Formula & Case & Method & Remark & Result \\
\hline
bare Ru(0001) & C atom (in C14H16Ru; bonded to H, 2 C and Ru; one of 5 alike) of reacted Ru(EtCp)2 (split into C14H16Ru (on Ru) and 2 × H (on Ru)), coverage 0.99 per nm² & PBEsol ΔSCF on r2SCAN+rVV10 geometries & its lab check passed, but had no case like this; other products may be lower & C 1s BE (vs. E$_{F}$, one-point calibration to experiment) 284.41 eV \\
amorphous SiO$_{2}$ surface with OH at an areal density of 4.1 nm⁻² & C atom (in C4H12N, which has no bond to the surface; bonded to 3 H and C; 2.6 Å above the adsorbate-free surface's top heavy atom) of reacted HNEt2 (turned into C4H12N (with H from the slab, with no bond to the surface)), coverage 0.69 per nm² & HSE06 ΔSCF on r2SCAN+rVV10 geometries & its lab check passed, but had no case like this; one small patch, and a learned potential made the glass; the surface is metastable, as it has a lower form; other products may be lower & C 1s binding energy (referenced to the vacuum level of the adsorbate-free surface, calibrated to one measured line) 291.34 eV \\
Cl/Si(100)-(2×1) (1 ML, one Cl per dimer atom) & C atom (in C4H10Al; bonded to 3 H and C; one of 2 alike) of reacted AlEt3 (split into C4H10AlCl (with Cl from the slab, with no bond to the surface) and C2H5 (on Si)), coverage 0.85 per nm² & HSE06 ΔSCF on r2SCAN+rVV10 geometries & its lab check passed, but had no case like this; other products may be lower & C 1s binding energy (referenced to the vacuum level of the adsorbate-free surface, calibrated to one measured line) 289.45 eV \\
bare Ir(111) surface & C atom (in C4O4W; bonded to O and W, and to Ir of the surface) of reacted W(CO)6 (split into C4O4W (on Ir) and 2 × CO (on Ir)), coverage 0.98 per nm² & RPBE ΔSCF on r2SCAN+rVV10 geometries & its lab check passed, but had no case like this; other products may be lower & C 1s BE (vs. E$_{F}$, one-point calibration to experiment) 285.33 eV \\
non-crystalline HfO$_{2}$ carrying 6.7 fluorine atoms per nm² of surface & C atom (bonded to H, N and C; one of 2 alike) of intact adsorbed pyridine, coverage 0.84 per nm² & PBEsol ΔSCF on r2SCAN+rVV10 geometries & its lab check passed, but had no case like this; one small patch, and a learned potential made the glass; the surface is metastable, as it has a lower form & C 1s binding energy (referenced to the vacuum level of the adsorbate-free surface, calibrated to one measured line) 291.56 eV \\
bare Mo(110) surface & C atom (bonded to 3 F and C; C-F 1.34 to 1.36 Å, C-C 1.51 Å) of intact adsorbed hexafluoroacetylacetone (enol), coverage 0.89 per nm² & r2SCAN ΔSCF on r2SCAN+rVV10 geometries & its lab check passed, but had no case like this & C 1s BE (vs. E$_{F}$, one-point calibration to experiment) 291.58 eV \\
bare W(110) surface & C atom (bonded to 3 H and C; one of 2 alike) of intact adsorbed tricarbonyl(2,3-dimethylbutadiene)ruthenium, coverage 0.88 per nm² & r2SCAN ΔSCF on r2SCAN+rVV10 geometries & its lab check passed, but had no case like this; at best metastable, as a reacted form is lower; a charge-transfer final state, so the main line may lie higher & C 1s BE (vs. E$_{F}$, one-point calibration to experiment) 285.05 eV \\
(0001)-oriented α-Al$_{2}$O$_{3}$ with its surface hydroxylated to 15.3 bridging OH per nm² & C atom (bonded to 3 H and Al) of intact adsorbed AlMe, coverage 0.73 per nm² & PBEsol ΔSCF on r2SCAN+rVV10 geometries & its lab check passed, but had no case like this; at best metastable, as a reacted form is lower; a bond of the surface opens & C 1s binding energy (referenced to the vacuum level of the adsorbate-free surface, calibrated to one measured line) 286.85 eV \\
β-Si$_{3}$N$_{4}$(0001) (6.0 NH$_{2}$/nm², 6.0 NH/nm²) & C atom (in C9H17HfN2; bonded to H, 2 C and Hf; one of 5 alike) of the adsorbed product of the step N-H* + HfCp(NMe2)3 → N-Hf(C5H5)(NMe2)2* + HNMe2, coverage 0.67 per nm² & HSE06 ΔSCF on r2SCAN+rVV10 geometries & its lab check passed, but had no case like this; the product may have lower forms & C 1s binding energy (referenced to the vacuum level of the adsorbate-free surface, calibrated to one measured line) 289.08 eV \\